Task: estimate the B3LYP-D4/C-PCM with no outer waters result for aqueous [Mo(OH)3(H2O)3] (octahedral, quartet).
Answer: Mo–O distance to the hydroxido ligand 2.047 angstrom and Mo–OH2 bond length 2.261 angstrom